Relaxed structures from a DFT study of interstitial H near the interface of SiO2 on GaN(1-100)

They can include metastable forms and reference structures, such as a clean host or a free molecule. Learned potentials proposed many of the starting structures, and made any amorphous part.

A periodic cell (Ga160H9N160O140Si70, charge -1), relaxed in HSE06:
539
Lattice="12.7344 10.3688 0 -12.7344 10.3688 0 -0.7418 0.9081 25.2844" pbc="T T T"
N -1.837 4.712 0.408
N -1.839 15.078 0.417
Ga -1.824 2.738 0.592
Ga -1.803 7.944 0.65
Ga 1.392 8.048 0.632
N -1.883 9.899 0.647
N 1.469 10.037 0.609
N -11.268 10.053 0.602
Ga -1.829 13.105 0.597
N 4.576 15.207 0.628
Ga 1.398 18.43 0.603
Ga 1.409 2.812 0.7
N -5.021 4.618 0.69
N 1.404 4.762 0.685
N 4.588 4.857 0.681
Ga -5.005 8.025 0.684
Ga 7.745 8.027 0.702
N 10.857 9.898 0.656
Ga 1.406 13.164 0.681
N -5.017 14.99 0.712
N 1.398 15.119 0.664
Ga -1.795 18.311 0.654
Ga -8.183 8.06 0.792
Ga 4.558 8.074 0.835
N -8.11 10.019 0.824
N 4.628 10.024 0.835
Ga 4.597 13.25 0.802
Ga -8.135 13.266 0.821
N -5.039 9.994 0.9
N 7.705 9.996 0.906
Ga -5.002 13.075 0.945
Ga 7.735 13.073 0.934
Ga -0.21 0.25 1.502
Ga -3.397 5.371 1.535
Ga -0.252 5.433 1.473
Ga -0.213 10.614 1.497
Ga -0.248 15.8 1.468
N -0.221 2.199 1.575
Ga -6.564 5.43 1.648
Ga 2.97 5.492 1.621
N -3.402 7.319 1.606
N -0.194 7.384 1.592
N -0.221 12.564 1.569
Ga -3.39 15.74 1.551
Ga 2.97 15.854 1.59
N -3.384 17.689 1.626
N -0.177 17.754 1.583
Ga 6.185 5.439 1.683
N -6.579 7.374 1.677
N 2.923 7.432 1.687
N 6.173 7.381 1.696
Ga -3.391 10.59 1.718
Ga 9.352 10.59 1.726
Ga -9.743 10.661 1.693
Ga 2.991 10.659 1.697
N -3.33 12.534 1.724
N 9.407 12.534 1.718
N -9.748 12.612 1.69
N 2.984 12.608 1.679
N 2.922 17.797 1.664
Ga -6.586 10.643 1.836
Ga 6.156 10.646 1.839
N -6.616 12.582 1.84
N 6.119 12.584 1.828
N -0.233 4.791 3.346
N -0.229 15.162 3.344
Ga -0.225 2.83 3.418
N -3.393 4.78 3.403
N 2.972 4.815 3.448
Ga -3.399 7.977 3.445
Ga -0.211 8.013 3.422
N -0.209 9.98 3.369
Ga -0.223 13.199 3.412
N -3.385 15.151 3.42
N 2.972 15.185 3.427
Ga -0.199 18.381 3.423
N -0.204 20.346 3.373
Ga -3.364 2.828 3.515
Ga 2.969 2.86 3.512
Ga -9.791 8.03 3.495
Ga -6.581 8.003 3.516
Ga 2.944 8.033 3.512
Ga 6.169 8.009 3.532
Ga 9.356 7.977 3.467
N -3.391 9.936 3.513
N 9.353 9.935 3.524
N -9.766 9.987 3.494
N 2.97 9.991 3.5
Ga -3.365 13.199 3.521
Ga 2.968 13.229 3.5
N -6.573 15.175 3.51
N 6.151 15.176 3.485
N -6.588 9.953 3.604
N 6.154 9.958 3.608
Ga -6.582 13.226 3.615
Ga 6.152 13.227 3.604
Ga -1.798 5.423 4.335
Ga 1.348 5.435 4.341
Ga -1.787 15.794 4.346
Ga 1.354 15.802 4.336
N -1.775 2.183 4.402
N 1.357 2.209 4.375
Ga -4.969 5.426 4.384
Ga 4.551 5.449 4.41
N -8.196 7.391 4.417
N -4.979 7.37 4.408
N -1.798 7.372 4.353
N 1.351 7.386 4.395
N 4.55 7.393 4.414
N 7.773 7.372 4.422
Ga -11.379 10.622 4.369
Ga -1.78 10.601 4.367
Ga 1.352 10.624 4.366
Ga 10.964 10.595 4.381
N -4.958 12.561 4.449
N -1.774 12.558 4.401
N 1.357 12.582 4.37
N 4.539 12.578 4.449
N 7.776 12.561 4.441
Ga -4.96 15.797 4.404
Ga 4.547 15.815 4.397
N -1.773 17.744 4.385
N 1.36 17.753 4.404
Ga -8.194 10.62 4.457
Ga -4.968 10.601 4.45
Ga 4.545 10.623 4.458
Ga 7.773 10.602 4.457
N -8.195 12.574 4.458
Ga -1.799 2.829 6.23
Ga 1.362 2.838 6.217
N -4.981 4.786 6.221
N -1.814 4.782 6.179
N 1.358 4.792 6.184
N 4.563 4.796 6.238
Ga -4.989 8.011 6.249
Ga -1.812 8.014 6.189
Ga 1.362 8.019 6.232
N -11.362 9.973 6.204
N -1.802 9.97 6.198
N 1.364 9.979 6.2
N 10.95 9.963 6.218
Ga -1.8 13.205 6.23
Ga 1.364 13.208 6.212
N -4.972 15.157 6.238
N -1.8 15.161 6.195
N 1.365 15.164 6.184
N 4.558 15.166 6.23
Ga -1.779 18.378 6.234
Ga 1.375 18.387 6.243
Ga -8.189 8.018 6.262
Ga 4.557 8.02 6.258
Ga 7.763 8.012 6.263
N -8.188 9.969 6.268
N -4.984 9.964 6.267
N 4.552 9.972 6.266
N 7.76 9.964 6.275
Ga -8.182 13.214 6.277
Ga -4.971 13.204 6.276
Ga 4.554 13.211 6.269
Ga 7.764 13.2 6.269
N -0.218 2.186 7.138
Ga -3.386 5.421 7.144
Ga -0.233 5.427 7.124
Ga 2.949 5.436 7.131
N -3.386 7.374 7.136
N -0.242 7.376 7.11
N 2.959 7.385 7.149
Ga -3.38 10.608 7.149
Ga -0.221 10.616 7.126
N -9.785 12.563 7.14
N -0.219 12.571 7.136
N 2.951 12.566 7.134
Ga -0.216 15.796 7.141
Ga 2.953 15.801 7.134
Ga -0.203 20.972 7.147
N -6.592 7.376 7.163
N 6.158 7.381 7.161
Ga -9.785 10.61 7.159
Ga -6.587 10.609 7.163
Ga 2.95 10.608 7.153
Ga 6.15 10.605 7.169
Ga 9.363 10.602 7.159
N -6.574 12.566 7.167
N -3.38 12.566 7.179
N 6.16 12.564 7.16
N 9.353 12.558 7.174
Ga -6.571 15.8 7.161
Ga -3.378 15.792 7.159
Ga 6.162 15.793 7.151
N -3.366 17.744 7.16
N -0.194 17.747 7.188
N 2.954 17.753 7.193
Ga -0.247 8.025 8.945
N -0.235 9.978 8.941
Ga -0.229 2.832 8.965
N -3.396 4.778 8.981
N -0.246 4.778 8.955
N 2.954 4.79 8.954
Ga -6.596 8.013 9.006
Ga -3.384 8.014 8.973
Ga 2.959 8.011 9.012
Ga 6.14 8.009 9.016
N -9.77 9.966 8.982
N -6.593 9.965 8.981
N -3.397 9.973 8.974
N 2.956 9.966 8.971
N 6.146 9.963 8.987
N 9.354 9.967 8.988
Ga -9.776 13.209 8.966
Ga -6.575 13.214 9
Ga -3.399 13.203 9.023
Ga -0.23 13.206 8.968
Ga 2.965 13.198 8.962
Ga 6.159 13.196 8.996
Ga 9.337 13.197 9.016
N -6.569 15.162 8.995
N -3.385 15.154 8.998
N -0.222 15.163 8.98
N 2.96 15.159 8.961
N 6.166 15.153 8.986
Ga -3.366 18.38 8.998
Ga -0.17 18.379 9.042
N -0.195 20.327 8.972
Ga 2.964 18.389 9.052
N 1.364 2.172 9.844
N 1.312 7.383 9.81
N 1.364 12.557 9.832
N -1.803 2.192 9.92
Ga -4.971 5.398 9.934
Ga -1.815 5.412 9.93
Ga 1.351 5.455 9.863
Ga 4.543 5.455 9.883
N -4.98 7.353 9.856
N -1.807 7.365 9.91
N 7.765 7.358 9.878
Ga -11.349 10.582 9.922
Ga -8.183 10.598 9.911
Ga -5.001 10.623 9.875
Ga -1.798 10.607 9.891
Ga 1.359 10.59 9.882
Ga 4.542 10.561 9.925
Ga 7.735 10.611 9.883
Ga 10.957 10.604 9.889
N 4.561 12.536 9.867
N -8.173 12.559 9.873
N -1.805 12.571 9.93
N 7.737 12.57 9.948
Ga -4.974 15.775 9.942
Ga -1.805 15.776 9.947
Ga 1.375 15.81 9.899
Ga 4.559 15.797 9.878
N -1.767 17.729 9.931
N -8.183 7.381 9.98
N 4.558 7.393 9.954
N -5 12.58 9.956
N 1.41 17.758 10.062
Ga 1.37 2.885 11.62
Ga -4.951 8.025 11.646
Ga 1.374 13.207 11.627
N 1.346 4.829 11.673
N 4.544 4.831 11.689
Ga -1.76 7.989 11.745
Ga 1.537 7.958 11.701
Ga 7.755 8.019 11.677
N -11.329 9.926 11.738
N -1.802 9.943 11.695
N 10.978 9.947 11.695
N -8.194 9.953 11.725
N -5.015 9.973 11.671
N 1.348 9.951 11.673
N 7.728 9.968 11.683
Ga -8.199 13.247 11.671
Ga 4.548 13.18 11.673
N 4.564 15.147 11.678
N 1.371 15.179 11.703
Ga -1.742 18.37 11.745
Ga -1.791 2.849 11.755
N -4.952 4.764 11.793
N -1.842 4.79 11.779
Ga -8.144 8.018 11.846
N 4.531 9.938 11.751
Ga -5.028 13.207 11.822
Ga -1.795 13.208 11.773
Ga 7.707 13.19 11.812
N -4.952 15.15 11.802
N -1.827 15.161 11.801
Ga 4.415 7.983 11.923
Ga 1.439 18.377 11.991
N -9.797 12.597 12.506
N 2.94 12.556 12.521
N -0.172 2.135 12.596
N -6.473 7.32 12.61
N -3.405 7.405 12.639
Ga -3.403 10.569 12.583
Ga 9.348 10.584 12.552
N -3.401 12.507 12.634
N -0.17 12.5 12.603
N 9.342 12.513 12.615
Ga 2.989 15.758 12.648
N -3.366 17.801 12.626
Ga -0.208 5.382 12.708
Ga 2.958 5.53 12.672
N 6.252 7.338 12.693
Ga -0.201 10.505 12.651
Ga 6.128 10.507 12.687
Ga -9.768 10.623 12.708
Ga -6.598 10.55 12.664
Ga 2.915 10.554 12.691
N -6.654 12.516 12.734
N 6.092 12.487 12.73
Ga -0.2 15.721 12.732
Ga 6.148 15.727 12.656
Ga -6.598 15.767 12.659
Ga -0.182 20.911 12.671
Ga -3.39 5.424 12.812
N -0.249 7.317 12.837
Ga -3.393 15.82 12.808
N -0.194 17.678 12.878
N 3.125 17.719 13.101
H -3.365 12.778 13.617
H 9.379 12.77 13.601
N 3.561 7.188 13.709
H 2.698 7.718 13.681
O 2.776 4.46 14.116
Si -9.882 13.255 14.139
O 2.875 14.788 14.142
Si 0.018 2.76 14.222
O -0.234 4.333 14.209
Si -6.329 7.962 14.25
Si -3.472 8.161 14.246
O -6.615 9.53 14.181
O 6.181 9.537 14.234
O -0.222 9.596 14.238
O -3.53 9.754 14.18
O 9.339 9.809 14.164
H 2.855 10.141 14.171
H -9.834 10.273 14.187
Si 0.035 13.115 14.229
Si 2.886 13.203 14.153
O -0.185 14.697 14.237
O -6.79 14.79 14.181
O 5.986 14.754 14.185
Si -3.381 18.586 14.218
O -0.137 19.969 14.241
Si 6.524 7.979 14.331
Si -7.013 13.222 14.333
Si 5.751 13.184 14.332
Si -0.535 8.041 14.447
Si -0.49 18.433 14.485
O -3.35 4.984 14.598
O -3.346 15.4 14.586
O 1.482 2.292 14.765
O 1.5 12.652 14.783
O 4.264 12.702 14.815
O -8.504 12.759 14.809
O -7.491 7.08 14.949
O -4.872 7.602 14.883
O -2.08 7.721 14.921
O 8.012 7.67 14.898
Si 3.664 17.834 14.876
O -2.023 18.101 14.909
O -1.089 12.301 15.048
O -1.08 1.925 15.065
O 5.679 7.055 15.346
Si 4.09 7.248 15.359
O 6.648 12.498 15.454
O -6.124 12.554 15.474
O 0.262 7.35 15.685
O -9.039 8.896 15.681
O 0.249 17.746 15.74
O 2.899 16.787 15.835
O 3.894 8.747 15.983
Si -3.41 4.677 16.174
Si -3.446 15.092 16.156
O 3.345 6.161 16.265
Si -1.353 2.297 16.606
O -2.35 3.535 16.608
Si -1.421 12.678 16.574
O -2.436 13.897 16.555
O 7.884 14.447 16.593
O -4.908 14.548 16.558
Si 7.275 12.992 16.846
Si -5.554 13.122 16.868
O 8.305 11.794 17.089
O -3.158 5.861 17.244
O -4.582 11.911 17.237
O 0.042 2.727 17.291
Si 0.194 7.506 17.311
Si -8.828 9.143 17.284
O -2.031 11.402 17.346
O -0.058 13.13 17.298
O -3.152 16.242 17.25
O 10.814 11.398 17.436
Si 0.129 17.911 17.36
Si 3.977 9.115 17.55
Si 2.821 16.757 17.461
O 0.515 9.069 17.572
O 0.408 19.483 17.606
O -9.938 10.265 17.653
Si 2.923 6.346 17.81
O 2.869 10.266 17.806
O 1.322 6.51 17.922
O 1.278 16.915 17.919
O -9.083 7.686 17.961
O -7.44 9.618 17.996
O -1.177 7.194 18.09
O 6.328 13.112 18.133
O -6.558 13.372 18.101
O 3.452 15.439 18.144
O 5.361 9.597 18.232
Si 9.385 11.436 18.193
Si -3.397 11.503 18.203
O -1.227 17.588 18.155
O 3.641 7.711 18.309
Si 1.457 9.941 18.532
Si -11.286 9.952 18.493
O 3.5 5.097 18.628
Si -2.572 6.544 18.577
Si -2.616 16.902 18.612
Si 0.424 2.467 18.835
Si 0.431 12.846 18.806
O -3.718 10.102 18.855
O 9.018 10.05 18.862
O 0.736 11.283 19.003
O 1.727 13.715 19.04
O -3.696 7.583 19.081
O -11.94 11.291 19.068
O -3.761 17.911 19.139
O 1.653 3.391 19.202
O 9.41 12.616 19.305
O -3.237 12.675 19.306
Si 3.119 14.395 19.345
O 4.224 13.249 19.511
Si 3.088 3.891 19.616
Si -7.064 9.839 19.583
Si -6.995 12.899 19.575
Si 5.78 12.874 19.621
O -8.599 13.047 19.589
O 1.878 19.354 19.689
O -0.79 2.919 19.775
Si -4.152 8.92 19.834
O 1.807 9.026 19.794
Si 5.655 9.792 19.829
O -6.593 11.366 19.815
O -2.287 5.638 19.918
Si 8.598 8.903 19.896
O -0.697 13.307 19.851
O -2.327 15.971 19.931
O -5.773 8.94 20.021
O 5.962 11.351 20.095
O 7.005 8.973 20.224
Si -2.165 2.413 20.425
Si -2.094 12.784 20.447
O -8.385 9.602 20.512
O 4.336 9.381 20.699
O -6.323 13.765 20.776
O 6.523 13.76 20.759
O 3.007 15.124 20.775
Si 2.885 8.661 20.921
Si -9.77 8.81 20.851
O 3.149 7.077 20.968
O -1.849 11.288 20.97
O 10.85 11.312 20.995
O 3.396 17.654 20.982
O 3.06 4.464 21.118
O -4.569 5.403 21.14
O -3.306 9.1 21.221
O 9.495 9.071 21.244
O -4.601 15.704 21.163
O 5.444 16.091 21.209
Si -2.971 5.126 21.301
O 5.39 5.751 21.273
Si -2.996 15.457 21.323
O -2.674 3.538 21.456
O -2.64 13.883 21.492
Si 6.724 15.153 21.54
Si 3.858 16.244 21.534
Si 3.799 5.786 21.641
Si -6.069 15.149 21.567
O -0.685 8.982 21.799
Si -2.022 9.918 21.803
O -0.625 19.404 21.768
Si -1.986 20.299 21.817
O -10.629 9.22 22.145
O 2.055 9.059 22.236
O -2.391 5.788 22.698
O -2.413 16.145 22.706
Si 0.565 9.258 22.831
Si 0.624 19.708 22.787
O -12.403 10.919 23.113
O 0.327 10.851 23.134
O 3.474 16.135 23.114
O 3.45 5.788 23.224
O -6.025 15.064 23.19
O 6.751 15.055 23.161
O -2.208 10.436 23.314
O 10.553 10.42 23.338
O 8.226 11.049 23.833
O -4.522 11.052 23.829
O -7.306 11.096 23.887
O 5.437 11.076 23.896
O -10.101 11.3 23.856
O 2.639 11.263 23.852
O -4.461 6.631 23.955
O -4.466 16.998 23.967
Si -2.856 6.48 24.099
O -7.108 6.802 24.106
Si -2.861 16.842 24.108
O 0.582 18.841 24.143
Si -5.824 5.863 24.247
O 5.63 6.831 24.15
O 0.507 8.409 24.196
Si -2.991 11.413 24.291
Si 9.757 11.408 24.298
Si 1.105 11.65 24.27
Si -11.633 11.691 24.271
Si -5.833 16.24 24.271
O -2.633 2.601 24.369
O 0.789 2.881 24.378
Si 4.047 6.644 24.431
O -2.297 7.937 24.37
O -2.647 12.975 24.37
O 0.789 13.211 24.367
Si 4.038 16.979 24.362
O -2.28 18.291 24.378
O -9.25 8.09 24.514
H -5.734 8.745 24.452
H 7.041 8.747 24.471
Si 6.871 11.542 24.548
Si -5.872 11.55 24.547
Si -8.697 11.695 24.51
Si 4.039 11.673 24.508
O 4.082 13.266 24.546
O 3.491 8.123 24.556
O -8.643 13.287 24.564
O -5.773 13.12 24.667
O 6.955 13.114 24.658
H 0.7 6.009 25.005
H 0.688 16.363 24.985
